According to r2SCAN on r2SCAN+rVV10 geometries, an unsupported 6-cation-layer (001) slab cleaved from ferroelectric o-Hf0.5Zr0.5O2 (Pca21) (spontaneous polarization along c, Hf/Zr/Hf/Zr plane sequence, 1 OH⁻/26 Å² added to the + face, 1 H⁺/26 Å² to the − face) (remark: not checked against measurements; sensitive to the arrangement of H) has a vacuum level at the polarization's positive face minus that at its negative face of 0.13 eV. According to optB86b-vdW on r2SCAN geometries, copper diffusion via vacancies in titanium mononitride (Fm-3m) (on the Ti sublattice, in a pair with one Ti vacancy) (remark: not checked against measurements) has a solute-vacancy binding energy (positive if they attract) of -0.01 eV. At the transition-state theory on RPBE with r2SCAN+rVV10's prefactor level, a single Mo adatom on a coherently strained Cu bilayer on a substrate of Ir(111) (remark: not checked against measurements; the adatom is metastable, as it's lower once it enters or rearranges the surface; functionals disagree on its spin; the added element's arrangement is assumed; the prefactor is assumed, and may be tenfold off) shows a rate per path of exchange with a surface atom (25 °C) of 770000 s⁻¹, a rate per path of exchange with a surface atom (100 °C) of 1.7e+07 s⁻¹, a rate per path of exchange with a surface atom (250 °C) of 5.8e+08 s⁻¹ and a rate per path of exchange with a surface atom (400 °C) of 4.1e+09 s⁻¹. According to PBE0-D3(BJ)/SMD//B3LYP-D4, the process HCl + Sn(OH)3(OSi(OH)3) → Si(OH)4 + SnCl(OH)3 in the aqueous phase (1 mol dm⁻³ in pure water, undissociated forms, no explicit solvent) (remark: checked against only a few measurements) has a Gibbs energy of reaction at 25 °C of -64.6 kJ/mol. At the DFT-LDA level, lanthanum-doped wurtzite AlN (4.17% of cation sites) (fully relaxed, single Al46La2N48 SQS, single domain) (remark: not checked against measurements) shows a piezoelectric constant e33 of 1.71 C/m², a piezoelectric constant e31 of -0.65 C/m², a piezoelectric constant e15 of -0.47 C/m² and a piezoelectric constant e31,f of a clamped film of -1.21 C/m². According to r2SCAN on r2SCAN+rVV10 geometries, the reaction B-C + NH3 → B-NH2 + H-C of one molecule with one B-C bond in amorphous SiBCN (hydrogen content 8 at.%, cell composition Si28B24N54C8H10) (at one 1.64 Å bond picked for a low transition state and for a low product, with the attacked B bonded to 1 N and 2 C, and the leaving C to 2 B and 2 Si at angles of 91°, 117° and 121° to the bond) (remark: not checked against measurements; the glass is a bond-switching model; this glass's gap and easiest reactions may be those of defects) has an energy of the molecule beside the bond before it reacts (relative to the free gas and the empty glass) of -1.03 eV. According to r2SCAN-D4/SMD//B3LYP-D4 with no outer waters, the aqueous conversion of [TiO(C2H4NO2)(OH)3(H2O)]²⁻ (distorted octahedral, singlet, ligand bound by 1 amine N) to [TiO(C2H4NO2)(OH)3]²⁻ (octahedral, singlet, ligand bound by 1 amine N and 1 carboxyl O) (balanced by liquid water; ligand, in any protonation state: glycinate) (remark: not checked against measurements) has a standard Gibbs energy change at 25 °C of -15.5 kJ/mol. According to rev-vdW-DF2, the acac-release step SiH3OC(CH3)(CHC(CH3)(O))* ⟶ acac* + SiH3* at the Mo(321) surface (acac: acetylacetonate) (remark: not checked against measurements; a lower, chelated state may have been missed) has a reaction energy (each species adsorbed separately) of -1.46 eV. According to ωB97M-V//ωB97X-D3(BJ), the gas-phase dissociation TiCpBr3 → TiBr3 + Cp (remark: not checked against measurements) has a bond dissociation energy at 0 K of 2.99 eV. According to rev-vdW-DF2, an adlayer of atomic C on Sc/Si-terminated ScSi(010) (axes c < a < b) (1.16 nm² cell) (remark: lies above a mixture of thinner and denser layers in rev-vdW-DF2) has a work function (3.4 per nm²) of 3.68 eV, a mean Bader charge per adsorbate (3.4 per nm²) of -2.25 e, a work function (5.2 per nm²) of 3.82 eV and a mean Bader charge per adsorbate (5.2 per nm²) of -2.19 e. At the HSE06 hybrid DFT level, Cd on Y's site in cubic Y2O3 (Ia-3) (on the 8a site with 6 O neighbours at a mean 2.28 Å) (remark: a charge may not be stable; the carriers may be the host's own; the host's gap may be too narrow; not checked against measurements) shows a transition level above valence band (-1/-3) of 5.41 eV and a transition level below conduction band (-1/-3) of 0.25 eV. At the ωB97X-D3(BJ) level, gaseous P(vinyl)2 (name: divinylphosphorus) shows a P-C distance (center to ligand) of 1.779 Å and a C-P-C angle of 101 degrees. At the r2SCAN meta-GGA level, the 3-layer microtwin on (111) in aluminium nitride (F-43m) (both interfaces combined) (remark: not checked against measurements) shows a fault energy of -168 mJ/m² and a fault energy before relaxation of -161 mJ/m². According to rev-vdW-DF2, the band of the antisymmetric C-H stretch of CH3 bonded to Si (18 modes per cell) on amorphous SiO2 slab terminated with 2.1 O-Si(CH3)3 and 2.1 OH per nm² of surface (simulation cell of 1.5 nm²) (remark: such values missed their lab check in r2SCAN+rVV10; one small patch, and a learned potential made the glass) has a harmonic wavenumber (intensity-weighted mean) of 3012 cm-1. According to CCSD(T)//ωB97X-D3(BJ), the gas-phase ligand exchange SiH2Cl2 + Zn(C2H5)2 → SiH2ClCH2CH3 + Zn(C2H5)Cl (remark: not checked against measurements; its basis overbinds saddles with such heavy atoms, so the barrier is probably too low) has an activation enthalpy at 298 K (from separated reactants, singlet path) of 75.1 kJ/mol. According to r2SCAN+rVV10//rev-vdW-DF2, Al(CH3CH(CH2)CH3)2Br* → Al(CH3CH(CH2)CH3)2* + Br* on the Al-terminated Al3Ti(110) surface (remark: this method puts whole depositions too far uphill) has a reaction energy (each species adsorbed separately) of -0.01 eV. According to HSE06 on r2SCAN geometries, an O atom (bonded to 2 In and 1 Zn; 2.87 Å from the defect) at an O vacancy holding two H (charge +2; as one H on metal and a hydroxyl; the missing O was bonded to 2 Ga and 1 Zn; nearest metals Ga at 1.8 Å, Zn at 2.0 Å, Ga at 2.7 Å, Zn at 3.1 Å and Zn at 3.6 Å) in amorphous InGaZnO4 with a low mass density of 5.24 g cm⁻³ (remark: such values missed their lab check; a learned potential made the glass) has a quadrupole coupling C_Q of ¹⁷O of -4.27 MHz. According to HSE06 ΔSCF on r2SCAN geometries, substitutional zinc on the germanium site (ZnGe) in rutile germanium oxide (charge -2, atom: Ge with 6 O at 1.81 to 1.93 Å, 2.8 Å from the defect) (remark: such values missed their lab check) has a core-level Ge 2p binding-energy shift (relative to the perfect crystal) of -0.95 eV. According to DFT-LDA, rs-MgO (16-f.u. supercell, 1 Mg replaced with Be) ((001) film at -1% biaxial strain, space group Cm, pseudocubic axes a ≤ b, single domain at 0 K and fixed strain) (remark: the same calculation in r2SCAN+rVV10 missed its lab check; r2SCAN+rVV10 misses the rise in permittivity seen in real (Be,Mg)O films) has a lowest principal static permittivity of 9.20, a middle principal static permittivity of 9.78 and a highest principal static permittivity of 11.0. According to harmonic transition-state theory on optB88-vdW//rev-vdW-DF2, dissociation of adsorbed CHCHCHC into CHCHCC* and H* on Si-terminated CoSi2(111) (remark: the same calculation in rev-vdW-DF2 missed its lab check on barriers) has a log10 of the forward rate constant in s⁻¹ (200 °C) of -1.6, a log10 of the forward rate constant in s⁻¹ (300 °C) of 1.1, a log10 of the forward rate constant in s⁻¹ (400 °C) of 2.9 and a log10 of the backward rate constant in s⁻¹ (300 °C, per site at unit coverages) of 5.3. At the HSE06 on r2SCAN geometries level, an O atom (bonded to 1 In and 2 Ga at 1.82 to 2.09 Å) in amorphous In-Ga-Zn oxide (In:Ga:Zn = 4:2:3) (defect-free, quenched sample 5) (remark: such values missed their lab check; a learned potential made the glass) shows a quadrupole coupling C_Q of ¹⁷O of 6.02 MHz. At the rev-vdW-DF2 level, isolated Mo atom on a suspended pristine 1H-TaS2 monolayer (remark: not checked against measurements; a trap on the path costs more to leave) shows a barrier to pass through the sheet from where it lands of 2.25 eV. According to scalar-relativistic r2SCAN, an isolated system of one neutral germanium atom and one neutral rhodium atom (lowest-lying state found, rV(r)/(Z_1Z_2) in atomic units) (remark: not checked against measurements) has a screening function (0.3 Å apart) of 0.130, a screening function (0.35 Å apart) of 0.101, a screening function (0.4 Å apart) of 0.0807, a screening function (0.45 Å apart) of 0.0656, a screening function (0.5 Å apart) of 0.0523 and a screening function (0.6 Å apart) of 0.0331. According to HSE06 (relaxed in HSE06), (O2)_i in amorphous In–Ga–Zn–O (In:Ga:Zn = 1:4:1) (site bordering a void, geometry at charge 0: spin-triplet O2, one O without metal bonds, the other with d(O–In) = 2.62 Å) (remark: a learned potential made the glass; not checked against measurements, and a related check on crystals missed; one site in one model; includes a lasting rearrangement of the glass) has an effective correlation energy U of 0.43 eV. According to r2SCAN+rVV10, a substrate-free ZrO2 film 8 cation layers thick, cut parallel to the (100) plane of the tetragonal P42/nmc crystal (indexed in a 3.6 × 3.6 × 5.2 Å basis, double-sided HF adsorption, 1 per side per 37 Å² cell) (remark: not checked against measurements) has a change from the bulk in the spacing between cation layers 1 and 2 (counted from the surface, mean of both faces) of -18.1 %, a change from the bulk in the spacing between cation layers 2 and 3 (counted from the surface, mean of both faces) of 13.6 %, a change from the bulk in the spacing between cation layers 3 and 4 (counted from the surface, mean of both faces) of -8.1 % and a change from the bulk in the spacing between cation layers 4 and 5 (counted from the surface, mean of both faces) of 7.9 %. At the TASK on r2SCAN+rVV10 geometries level, 2H-WSe2 (P63/mmc) with a substitutional Re_W density of 6.7×10²⁰ cm⁻³ (4.17% of the W sublattice) (bulk layered crystal, periodic array of neutral dopants, at the undoped r2SCAN+rVV10 lattice, site symmetry mm2, no spin-orbit coupling) (remark: not checked against measurements; another form is close in energy, and other methods may prefer it) shows a mean energy of the minority-spin Re d level in the conduction band (above the valence band edge) of 1.68 eV, a bottom of the minority-spin Re d level in the conduction band (above the valence band edge) of 1.55 eV, a top of the minority-spin Re d level in the conduction band (above the valence band edge) of 1.88 eV, a filling of the minority-spin Re d level in the conduction band of 0.0 % and a share on Re of the minority-spin Re d level in the conduction band of 30 %. According to RPBE ΔSCF on r2SCAN+rVV10 geometries, a surface Ru atom (bonded to 6 Al and 4 Ru, and to Si of the adsorbate; 0.1 Å below the adsorbate-free surface's top heavy atom) beside intact adsorbed SiF4 on clean RuAl(110) surface (adsorption density 1.00 nm⁻²) (remark: its lab check passed, but had no case like this; partly dissociated, with a bond stretched by over 18%; its calibration, in a metal, may not carry over; at best metastable, as a reacted form is lower) has a core-level Ru 3d5/2 binding energy (from the Fermi level, calibrated to one measured line) of 278.79 eV. According to RPBE//r2SCAN+rVV10, the reaction SiH4(g) → SiH3* + H* (dissociative adsorption; SiH3 goes to the As atom and H to the Ga atom) at two bonded surface atoms (bare Ga and bare As) on GaAs(110) surface without adsorbates (surface supercell of 1.35 nm²) (remark: not checked against measurements) has an adsorption energy before reaction (negative if bound) of 0.14 eV and a reaction energy (from the separated reactants to the product) of 0.04 eV. At the LAK level, CuBe2 (Fd-3m) (remark: not checked against measurements) shows a ballistic conductance per area (across the (001) plane) of 0.569 ×10¹⁵ S/m², a ballistic conductance per area (across the (110) plane) of 0.556 ×10¹⁵ S/m², a ballistic conductance per area (across the (111) plane) of 0.548 ×10¹⁵ S/m² and a ballistic conductance per area (mean over all planes) of 0.559 ×10¹⁵ S/m². At the PBE0-D3(BJ)/SMD//B3LYP-D4 level, the reaction H2O + GeF3(SiH3) → GeF3(OH) + SiH4 in aqueous solution (1 mol dm⁻³ in pure water, undissociated forms, no explicit solvent) (remark: checked against only a few measurements) shows a Gibbs energy of reaction at 25 °C of 13.8 kJ/mol. At the ωB97M-V//ωB97X-D3(BJ) level, loss of CF3 from gas-phase In(CF3)3⁺ to form In(CF3)2⁺ (remark: not checked against measurements) shows a dissociation energy at 0 K of 0.40 eV. At the HSE06 (relaxed in HSE06) level, one N atom replacing one O atom in amorphous In-Ga-Zn oxide (In:Ga:Zn atomic ratio 3:1:1) (site: O, original bonds: O–In 2.03 Å, O–In 2.06 Å, O–In 2.09 Å) (remark: a learned potential made the glass; not checked against measurements, and a related check on crystals missed; one site in one model) shows an effective correlation energy U of -0.15 eV.